| compound | symmetry | case | method | remark | result |
|---|---|---|---|---|---|
| tetragonal intermetallic TiAg | P4/mmm | - | EAM (force field) | - | shear modulus (VRH average) 29.46 GPa; Hill-averaged Young's modulus 81.34 GPa; elastic stiffness constant C11 189.2 GPa; elastic stiffness constant C12 66.04 GPa; elastic stiffness constant C13 96.31 GPa; elastic stiffness constant C33 131.2 GPa |
| SrMoWS6 | C2/m | - | PET-OMAD-S (machine-learned potential) | - | shear modulus (VRH average) 16.71 GPa; Hill-averaged Young's modulus 45.29 GPa; highest zone-center phonon frequency of the computed cell 433.2 cm-1; energy per atom referenced to the C2 atomic arrangement 0.950 meV/atom; polycrystalline Poisson's ratio ν (Hill average) 0.355; polycrystalline longitudinal sound velocity 4.065 km s⁻¹ |
| orthorhombic Cs4 Cu2 P1 Sb1 | Amm2 | - | PET-OMat-S (machine-learned potential) | - | shear modulus (VRH average) 5.35 GPa; Hill-averaged Young's modulus 14.33 GPa; polycrystalline Poisson's ratio ν (Hill average) 0.338; polycrystalline longitudinal sound velocity 2.211 km s⁻¹; polycrystalline shear wave velocity 1.093 km s⁻¹; Debye temperature (elastic) 109.0 K |
| rhombohedral IrNi2AgO6 (iridium nickel silver oxide) | R3 | - | SevenNet-0 (machine-learned potential) | - | shear modulus (VRH average) 30.09 GPa; Hill-averaged Young's modulus 82.38 GPa; elastic stiffness constant C11 151.2 GPa; elastic stiffness constant C12 89.39 GPa; elastic stiffness constant C13 77.61 GPa; elastic stiffness constant C33 150.8 GPa |
| orthorhombic intermetallic V4Au | Fmmm | - | PET-OMat-S (machine-learned potential) | - | shear modulus (VRH average) 33.50 GPa; Hill-averaged Young's modulus 94.31 GPa; polycrystalline Poisson's ratio ν (Hill average) 0.408; polycrystalline longitudinal sound velocity 4.822 km s⁻¹; polycrystalline shear wave velocity 1.903 km s⁻¹; Debye temperature (elastic) 264.0 K |
| V4Nb3 | R-3m | - | MACE-MPA-0 (machine-learned potential) | doubtful: it relaxed to a cell whose proportions differ from the given one's by over 8% | shear modulus (VRH average) 32.56 GPa; Hill-averaged Young's modulus 91.47 GPa; elastic stiffness constant C11 201.0 GPa; elastic stiffness constant C12 121.3 GPa; elastic stiffness constant C13 143.3 GPa; elastic stiffness constant C33 236.5 GPa |
| zircon-type LuVO4 | I41/amd | - | PBEsol | - | shear modulus (VRH average) 54.87 GPa; Hill-averaged Young's modulus 146.4 GPa; elastic stiffness constant C11 268.3 GPa; elastic stiffness constant C12 56.01 GPa; elastic stiffness constant C13 92.80 GPa |
| trigonal Na2ThAs2 (sodium thorium arsenide) | P-3m1 | same cell size and shape as Na2ThP2 | r²SCAN | - | shear modulus (VRH average) 32.35 GPa; Hill-averaged Young's modulus 83.37 GPa; elastic stiffness constant C11 119.4 GPa; elastic stiffness constant C12 45.19 GPa; elastic stiffness constant C13 44.11 GPa |
| tetragonal Zn5In2O8 (zinc indium oxide) | I-4m2 | - | SevenNet-0 (machine-learned potential) | - | shear modulus (VRH average) 29.88 GPa; Hill-averaged Young's modulus 81.00 GPa; elastic stiffness constant C11 143.2 GPa; elastic stiffness constant C12 44.21 GPa; elastic stiffness constant C13 85.79 GPa; elastic stiffness constant C33 128.8 GPa |
| Fe2PtNi9 | Cmmm | - | EAM (force field) | - | shear modulus (VRH average) 72.40 GPa; Hill-averaged Young's modulus 191.4 GPa; polycrystalline Poisson's ratio ν (Hill average) 0.322; polycrystalline longitudinal sound velocity 5.151 km s⁻¹; polycrystalline shear wave velocity 2.638 km s⁻¹; Debye temperature (elastic) 394.3 K |
| Hf4N2AsS | P-6m2 | - | MACE-MPA-0 (machine-learned potential) | - | shear modulus (VRH average) 77.07 GPa; Hill-averaged Young's modulus 199.1 GPa; elastic stiffness constant C11 243.0 GPa; elastic stiffness constant C12 104.9 GPa; elastic stiffness constant C13 122.2 GPa; elastic stiffness constant C33 251.4 GPa |
| tetragonal MgRuCo2C (magnesium ruthenium cobalt carbide) | P4/mmm | - | LDA | doubtful | shear modulus (VRH average) 140.3 GPa; Hill-averaged Young's modulus 352.9 GPa; elastic stiffness constant C11 457.9 GPa; elastic stiffness constant C12 123.6 GPa; elastic stiffness constant C13 113.7 GPa; elastic stiffness constant C33 575.0 GPa |
| orthorhombic intermetallic Rh2Zn3Pt3 | C222 | - | PET-OMAD-S (machine-learned potential) | - | shear modulus (VRH average) 66.89 GPa; Hill-averaged Young's modulus 181.6 GPa; polycrystalline Poisson's ratio ν (Hill average) 0.358; polycrystalline longitudinal sound velocity 4.534 km s⁻¹; polycrystalline shear wave velocity 2.134 km s⁻¹; Debye temperature (elastic) 297.1 K |
| tetragonal intermetallic Pd6AuAg | P4/mmm | - | r²SCAN | - | shear modulus (VRH average) 50.62 GPa; Hill-averaged Young's modulus 138.1 GPa; elastic stiffness constant C11 209.3 GPa; elastic stiffness constant C12 149.8 GPa; elastic stiffness constant C13 150.2 GPa; elastic stiffness constant C33 208.8 GPa |
| Ti5MoCo4 | P4/mmm | - | SevenNet-0 (machine-learned potential) | - | shear modulus (VRH average) 20.15 GPa; Hill-averaged Young's modulus 58.21 GPa; elastic stiffness constant C11 211.0 GPa; elastic stiffness constant C12 158.8 GPa; elastic stiffness constant C13 156.8 GPa; elastic stiffness constant C33 200.0 GPa |
| rhombohedral intermetallic V4Mn | R-3m | - | MACE-MPA-0 (machine-learned potential) | - | shear modulus (VRH average) 70.26 GPa; Hill-averaged Young's modulus 189.2 GPa; elastic stiffness constant C11 292.5 GPa; elastic stiffness constant C12 152.9 GPa; elastic stiffness constant C13 165.4 GPa; elastic stiffness constant C33 291.5 GPa |
| tetragonal intermetallic Ag5Sn2 | P4/mmm | - | MACE-MPA-0 (machine-learned potential) | - | shear modulus (VRH average) 8.44 GPa; Hill-averaged Young's modulus 24.15 GPa; elastic stiffness constant C11 72.26 GPa; elastic stiffness constant C12 44.34 GPa; elastic stiffness constant C13 59.16 GPa; elastic stiffness constant C33 60.69 GPa |
| tetragonal PbO (lead oxide) | P4/nmm | - | rev-vdW-DF2 | - | shear modulus (VRH average) 16.63 GPa; Hill-averaged Young's modulus 43.17 GPa; elastic stiffness constant C11 116.2 GPa; elastic stiffness constant C12 33.27 GPa; elastic stiffness constant C13 13.67 GPa; elastic stiffness constant C33 32.85 GPa |
| trigonal CdHg3Zn4Se8 (cadmium mercury zinc selenide) | P3m1 | - | PBEsol | - | shear modulus (VRH average) 19.20 GPa; Hill-averaged Young's modulus 51.71 GPa; elastic stiffness constant C11 79.75 GPa; elastic stiffness constant C12 44.27 GPa; elastic stiffness constant C13 39.63 GPa; elastic stiffness constant C33 102.0 GPa |
| rhombohedral intermetallic CoPt2Pd3 | R32 | - | EAM (force field) | - | shear modulus (VRH average) 63.14 GPa; Hill-averaged Young's modulus 174.1 GPa; elastic stiffness constant C11 372.1 GPa; elastic stiffness constant C12 225.0 GPa; elastic stiffness constant C13 168.5 GPa; elastic stiffness constant C33 312.0 GPa |
| orthorhombic P1 Pb1 Te2 Y4 | Imma | - | PET-OMAD-S (machine-learned potential) | - | shear modulus (VRH average) 35.76 GPa; Hill-averaged Young's modulus 91.78 GPa; polycrystalline Poisson's ratio ν (Hill average) 0.283; polycrystalline longitudinal sound velocity 4.264 km s⁻¹; polycrystalline shear wave velocity 2.345 km s⁻¹; Debye temperature (elastic) 259.1 K |
| In6P2AsSb3 | P3m1 | - | PBEsol | - | shear modulus (VRH average) 23.43 GPa; Hill-averaged Young's modulus 60.85 GPa; elastic stiffness constant C11 83.74 GPa; elastic stiffness constant C12 36.59 GPa; elastic stiffness constant C13 28.07 GPa; elastic stiffness constant C33 100.3 GPa |
| tetragonal intermetallic CeYAu4In2 | P4/mmm | - | MACE-MPA-0 (machine-learned potential) | - | shear modulus (VRH average) 19.51 GPa; Hill-averaged Young's modulus 53.84 GPa; elastic stiffness constant C11 101.7 GPa; elastic stiffness constant C12 59.68 GPa; elastic stiffness constant C13 62.91 GPa; elastic stiffness constant C33 98.70 GPa |
| orthorhombic intermetallic Au3Cu3Sn2 | Pmmm | - | PET-OMat-S (machine-learned potential) | - | shear modulus (VRH average) 15.39 GPa; Hill-averaged Young's modulus 43.86 GPa; polycrystalline Poisson's ratio ν (Hill average) 0.425; polycrystalline longitudinal sound velocity 3.093 km s⁻¹; polycrystalline shear wave velocity 1.116 km s⁻¹; Debye temperature (elastic) 146.4 K |